HSE06 run on an O vacancy in amorphous In-W oxide (In:W = 5:1), Fermi level at the conduction band minimum, against ½O2 (remark: a learned potential made the glass; not checked against measurements; single trapped electrons weren't searched, and may be lower in hybrids; at some sites another trap is over 1 eV lower) finished: formation energy spread (1σ) over sites at charge 0 = 0.80 eV